Simulation summary

C$_{24}$H$_{32}$CdN$_4$O$_{14}$S$_2$ (P$\bar{1}$, no. 2)
functional: r2SCAN+rVV10
electron effective mass m*: 21.00 m_0

AsRu$_6$Ti$_5$ (Immm, no. 71)
functional: r2SCAN
number of 3d electrons per titanium atom in filled states: 2.8
centre of gravity of the occupied Ti 3d states with respect to the Fermi energy: -3.17 eV
number of 4d electrons per ruthenium atom in filled states: 7.4
centre of gravity of the occupied Ru 4d states with respect to the Fermi energy: -3.46 eV
number of 4s electrons per arsenic atom in filled states: 1.5
centre of gravity of the occupied As 4s states with respect to the Fermi energy: -13.33 eV

CrMo$_2$O$_6$V (R3, no. 146)
functional: HSE06
maximum absolute local magnetic moment on Cr (atomic-sphere integration): 2.44 Bohr magnetons
maximum absolute local magnetic moment on Mo (atomic-sphere integration): 1.65 Bohr magnetons
maximum absolute local magnetic moment on V (atomic-sphere integration): 1.51 Bohr magnetons

IrMoZn (P4mm, no. 99)
functional: r2SCAN
ΔE$_f$: -0.22 eV atom⁻¹

Fe$_8$MgZr$_3$ (R3m, no. 160)
functional: r2SCAN
Bader volume averaged over Mg sites: 5.7 Å³
Bader volume averaged over Zr sites: 14.7 Å³
Bader volume averaged over Fe sites: 15.7 Å³

GaRh$_2$Y$_5$ (I4/mcm, no. 140)
functional: r2SCAN
number of 4d electrons per yttrium atom in filled states: 1.9
centre of gravity of the occupied Y 4d states with respect to the Fermi energy: -1.92 eV
number of 4d electrons per rhodium atom in filled states: 8.4
centre of gravity of the occupied Rh 4d states with respect to the Fermi energy: -2.63 eV
number of 4s electrons per gallium atom in filled states: 1.2
centre of gravity of the occupied Ga 4s states with respect to the Fermi energy: -6.23 eV

V2Mn3Al (Cmmm)
functional: r2SCAN
magnetisation μ$_{0M}$: 0.57 T
spin polarisation at the Fermi level: 73 %

AsScTe (Pnma, no. 62)
functional: r2SCAN
first-neighbor distance r(As–As): 2.57 Å
shortest Sc–As distance: 2.87 Å
shortest Sc–Te distance: 2.99 Å